We ran r2SCAN+SOC on Ti2Ru7 in Fmmm (+1% uniaxial strain along [001]) and found that its density of states within about 0.2 eV of the Fermi level is 1.205 states/eV per atom. We ran DFT-PBEsol on Ni3Cd in I4/mmm (spins ferromagnetic) and found that its theoretical band gap is 0.00 eV. We ran DFT-PBEsol on In₂Ga₃Al₂P₇ in R3m (-1.5% uniaxial strain parallel to [11̄00]) and found that its mean electron effective mass is 0.38 m_e. When Pt₃Ni₃Mg₂ in Pmmm (at the lattice parameters of Pt₃Ni₃Zn₂) is calculated with DFT-PBEsol, the density of states within about 0.2 eV of the Fermi level is 0.972 states/eV per atom, the spin polarisation near the Fermi level is -12.55 %, the shear modulus (Hill average) is 89.26 GPa, the Young's modulus (Hill average) is 235.5 GPa, the largest spin moment on one atom is 0.488 μB and the Poisson's ratio (Hill average) is 0.319. We ran B1WC on ordered ZnSe₀.₅Te₀.₅ in R3m and found that its theoretical smallest direct gap is 1.493 eV. Experimentally, ZnSe0.5Te0.5 (alloy, F-43m) has a band gap of 2.12 eV. When Zr₂MnPt₉ in P4/mmm is calculated with BEEF-vdW, the volume is 16.4 Å³/atom. We ran DFT-r2SCAN on Tl2NbO3F in I4mm and found that its formation energy is -2.25 eV/atom. We ran DFT (LDA) on CeRu₂As₂ in I4/mmm and found that its theoretical band gap is 0.00 eV.